Simulation summary

RbSbH2Cl8 [P-1] by r2SCAN+rVV10 -> electron mass within layers 6.5 m_e, electron density of states mass 5.0 m_e, effective density of conduction states at 300 K 2.8e+20 per cm³, distance to the next conduction band 3.56 eV, hole mass 3.5 m_e, hole mass within layers 5.6 m_e